With HISS, we obtain for P4SnTl2Zn (No. 121) a theoretical bandgap energy of 1.1 eV.
Calculations on Ni4RhW (No. 216) with HISS yield a cell volume per atom of 11 Å^3/atom.
Calculations on Cu2HfTe3 (P21/m) with DFT (PBEsol) (remark: without LO-TO splitting) yield a top zone-centre optical mode of 211 cm⁻¹.
Calculations on P4Te3 (No. 166) with PET-OMAD-S (machine-learned potential) yield a modulus of rigidity (Hill average) of 25.18 GPa, a Young's modulus (Voigt–Reuss–Hill average) of 66.87 GPa, an elastic constant C11 of 109.5 GPa, an elastic constant C12 of 47.89 GPa, an elastic constant C13 of 54.09 GPa and an elastic constant C33 of 67.65 GPa.
Calculations on F6NiPt (No. 148) with PET-OMat-S (machine-learned potential) yield a highest zone-center phonon frequency of the computed cell of 589.4 cm⁻¹.
With rVV10, we obtain for krypton (No. 194) (at a pressure of 2 GPa) a lowest zone-center optical phonon frequency (negative if imaginary) of 42.96 cm⁻¹.
Calculations on B2 IrAl (Pm-3m) (-2.25% uniaxial strain along [001]) with DFT (r2SCAN) (remark: without LO-TO splitting) yield a top zone-centre optical mode of 301 cm⁻¹.
Calculations on RhIn2 (P4/mmm) with r²SCAN+rVV10 yield an electronic DOS in a window of about ±0.2 eV centered on the Fermi energy of 0.456 states/eV per atom and a mean Fermi speed of 7.586 10⁵ m/s.
With DFT (r2SCAN), we obtain for Nb3SeTe8 (No. 12) (remark: doubtful: it includes the strain energy of another functional's geometry) a heat of formation of -0.3 eV per atom.
With r²SCAN+SOC, we obtain for W6MoRh (Cmmm) a heat of formation of 0.1 eV per atom.
With DD-r²SCANH, we obtain for As2CaSrZn (No. 36) (biaxially strained by +1.6% in the (100) plane) a theoretical smallest valence-to-conduction band gap at the same k-point of 1.538 eV.
Measurements on unstrained BeO (wurtzite, P63mc) find a = 2.698, c = 4.379 Å and a density of 3.02 g/cm³ (ceramic, 298 K). Calculations on wurtzite beryllium monoxide (uniaxially strained by -1% along [1-100]) with DFT (r2SCAN) yield an a-axis length of 2.672 Å, a cell parameter along the c axis of 4.375 Å, a calculated density of 3.051 g/cm³, a mean nearest-neighbour distance of 1.634 Å, a distance from beryllium to the closest atom in its first coordination shell of 1.634 Å and a largest Be–ligand distance in the first coordination shell of 1.650 Å.
Calculations on ClLi2NaSe (No. 107) with DFT (r2SCAN) yield an average electron effective mass of 0.43 m0.
Calculations on TaPd2P2 (P-3m1) (on the lattice of ZrPd2P2) with MS-B86bl yield a theoretical bandgap energy of 0.0 eV.
With DFT (PBEsol), we obtain for Ba2Se3 (No. 36) a cell volume per atom of 31 Å^3/atom.
Calculations on Ca2PPt (No. 38) with vdW-DF2 (remark: doubtful: it relaxed to a cell whose proportions differ from the given one's by over 8%) yield an electronic DOS in a window of about ±0.2 eV centered on the Fermi energy of 0.816 states/eV per atom and a mean Fermi speed of 2.549 10⁵ m/s.